[harmonic transition-state theory on RPBE//rev-vdW-DF2] decomposition of surface-bound CCHC(C)O to surface-bound CCHCC and oxygen adatom on Ru(10-11): log10 k_fwd (s⁻¹) at 200 °C = -2.8, log10 k_fwd (s⁻¹) at 300 °C = -0.1, log10 k_fwd (s⁻¹) at 400 °C = 1.8, common logarithm of the rate constant of the back reaction in s⁻¹ per site, at 300 °C and unit coverages = -1.9
[harmonic transition-state theory on r2SCAN+rVV10//rev-vdW-DF2] reaction MoCp(NO)* → Mo(NO)* + (Cp)* on Mo(110) (remark: the same calculation in rev-vdW-DF2 missed its lab check on barriers; the path may rise further; only an estimate, as no saddle converged): log10 k_fwd (s⁻¹) at 200 °C = 2.4, log10 k_fwd (s⁻¹) at 300 °C = 4.3, log10 k_fwd (s⁻¹) at 400 °C = 5.7